Simulation summary

Crystal  Space group  Case  Method  Remark  Result
α-cristobalite SiO<sub>2</sub>(101) slab with 4.9 single Si–OH groups per square nanometer of surface  -  reaction O-Y(MeCp)2* + H2O → O-Y(MeCp)(OH)* + MeCpH (co-reactant's ligand exchange; following O-H* + Y(MeCp)3 → O-Y(MeCp)2* + MeCpH; the grafted Y is bonded to one O and one OH of the surface), 1.63 nm² cell  RPBE//r2SCAN+rVV10  not checked against measurements; includes a rearrangement of the surface  energy of adsorption of the unreacted species (exothermic taken as negative) -0.77 eV
cubic tungsten  Im-3m  rhodium atoms randomly occupying tungsten lattice sites, 3.0 per 100 lattice sites  DFT-PBEsol  -  minimum Rh–Rh nearest-neighbor distance 2.87 Å; minimum Rh–W nearest-neighbor distance 2.66 Å; minimum W–W nearest-neighbor distance 2.66 Å
Zr–O bond cleavage in Zr(OH)<sub>2</sub>F-OZr(OH)<sub>3</sub> (a cluster model of ZrO<sub>2</sub>) by H<sub>3</sub>PO<sub>4</sub> in aqueous solution  -  3 further explicit waters, etchant at 1 mol/L, a path on which the metal first binds the new group  ωB97M-V/SMD//B3LYP-D4  this method missed its lab check; includes the metal's uptake of water; the metal may hold too few waters; forms with a further bridge, which can be much lower, were left out  ΔE<sub>el</sub>(separated reactants → reactant complex) -173.9 kJ mol⁻¹; E<sub>el</sub>(TS1, Zr-O formation) − E<sub>el</sub>(separated reactants) -173.5 kJ mol⁻¹; electronic energy of intermediate I1 (bond retained, non-aqua ligand newly attached to the metal) measured from the separated-reactant limit -216.5 kJ mol⁻¹; ΔE(TS2, H transfer) relative to separated reactants -196.3 kJ mol⁻¹; second-intermediate electronic energy (bond not yet cleaved, incoming non-water group coordinated to the metal, zero at infinitely separated reactants) -220.5 kJ mol⁻¹; TS3 electronic energy (Zr-O bond breaks, vs. free reactants) -170.1 kJ mol⁻¹
β-Si<sub>3</sub>N<sub>4</sub>(0001) surface terminated with 6.0 NH<sub>2</sub> and 6.0 NH per nm²  -  band of the antisymmetric Si-N stretch of NH2 bonded to two Si (one mode per cell) at the reacting site before the step N-MoF5* + N2H4 → N-MoF4(NHNH2)* + HF (earlier: MoF6 binds at N-H and loses F as HF; one surface proton had also moved), 1.5 nm² cell  rev-vdW-DF2  -  mean bond length ⟨r⟩ of the stretching bonds 1.832 Å
cobalt solute at the Σ7 CSL symmetric tilt boundary (321)[-111] in fcc iridium  -  one solute atom per 0.83 nm²  RPBE  the same calculation in r2SCAN missed its lab check  lowest segregation energy, referenced to a substitutional site in bulk Ir (negative values favour segregation) -0.05 eV
silicon  -  substitutional Ir, net spin 1 μB at charge 0 and 0 μB at charge -1  DD-r2SCAN + one-dimensional multiphonon theory with HSE06 coupling  from an extrapolated curve; such values missed their lab check badly, and real capture can be far faster  electron capture cross section by direct multiphonon emission at 300 K for the defect in charge state 0 3.9e-15 cm²
third activated complex formed as HF breaks the Si–N bond of Si(NHSiH<sub>3</sub>)<sub>2</sub>(NH<sub>2</sub>)-NHSiH<sub>3</sub> (a cluster mimicking silicon nitride) in aqueous solution  -  3 further explicit waters, etchant at 1 mol/L, associative path; at this point: H transfer  B3LYP-D4/C-PCM  -  Si–N distance to the leaving group 1.731 Å; imaginary frequency magnitude 1012 1/cm
splitting of surface-bound NO into adsorbed nitrogen and oxygen atoms on Al-terminated NiAl(100)  -  -  harmonic transition-state theory on RPBE//rev-vdW-DF2  -  log10(k<sub>f</sub>/s⁻¹) at 200 °C 12.8; log10(k<sub>f</sub>/s⁻¹) at 300 °C 12.8; log10(k<sub>f</sub>/s⁻¹) at 400 °C 12.9; log10 k<sub>b</sub> (s⁻¹ per site, unit coverages) at 300 °C -10.4
orthorhombic iridium monosilicide  Pnma  vacancy-mediated Fe diffusion, on Ir's site, paired with a vacancy of Ir, axes b < a < c  RPBE on r2SCAN geometries  not checked against measurements  E<sub>b</sub>(solute–vacancy), with E<sub>b</sub> > 0 for attraction 0.00 eV
solid Al2(tBu)4(CH5N2)2 (CH5N2 has SMILES CN[NH-])  -  molecular crystal, space group P21/c, 4 formula units per primitive cell, hypothetical packing copied from the Ga analogue  rev-vdW-DF2  -  dens. 1.081 g/cc; lattice constant along the unique axis 12.280 Å
O vacancy with added H and F near the interface of amorphous Al2O3 on β-Ga2O3(-201)  -  1.1 Å into the amorphous Al2O3 from interface 1  DFT (r2SCAN)  one site in one model; a lower structure may be missing; its depth differs with its charge; not checked against measurements  passivation reaction energy (negative if exothermic) exchanging atoms with H2 molecules and F2 molecules (Fermi level at mid-gap of β-Ga2O3) -6.35 eV; passivation reaction energy (negative if exothermic) from HF (Fermi level at mid-gap of β-Ga2O3) -3.53 eV
gas-phase dissociative electron attachment e⁻ + S(OH)(OtBu) → S(OtBu)⁻ + OH  -  -  ωB97M-V//ωB97X-D3(BJ)  not checked against measurements  thermodynamic energy threshold E<sub>thr</sub> at 0 K 1.52 eV
transition state of the gas-phase silylation Pt(acac)2 + SiHCl3 → Pt(SiCl3)(acac) + Hacac  -  singlet path, step 2 of 2; Hacac: acetylacetone (enol), acac: acetylacetonate  ωB97X-D3(BJ)  -  r_Pt–O (bond cleaved in the reaction) 1.97 Å; Mayer bond order for the platinum–oxygen bond that undergoes cleavage in the reaction 0.71; r_H–Si (bond cleaved in the reaction) 2.05 Å; Mayer bond order for the hydrogen–silicon bond that undergoes cleavage in the reaction 0.22; d(Pt–Si) for the bond formed by the reaction 2.25 Å; Mayer bond order for the platinum–silicon bond established in the course of the reaction 0.99
gaseous Sn(OEt)4  -  name: tetraethoxotin  binary-encounter-Bethe (BEB) theory on G0W0 levels//ωB97X-D3(BJ)  not checked against measurements  position of the maximum in the electron ionisation cross-section 78 eV
amorphous In-Ga-Zn oxide (In:Ga:Zn = 4:1:1)  -  Ga atom (bonded to 4 O; to 5 O without the defect; 2.06 Å from the defect) at an O vacancy (charge +2; the missing O was bonded to 2 In and 1 Ga; nearest metals In at 2.0 Å, Ga at 2.1 Å, In at 2.7 Å, Zn at 3.1 Å and Ga at 3.1 Å)  HSE06 on r2SCAN geometries  such values missed their lab check; a learned potential made the glass  ⁷¹Ga quadrupolar coupling constant C_Q 10.4 MHz
a Si dangling bond (backed by three O) near the interface of SiO2 on Si0.5Ge0.5(001) strained to Si  -  3.6 Å into the amorphous SiO2 from interface 2, total charge 0, reaction: Si-F + H2O → Si-OH + HF  r2SCAN+rVV10  one path at one site in one model; the products have a lower arrangement; not checked against measurements  reverse barrier 0.64 eV; reaction energy 0.61 eV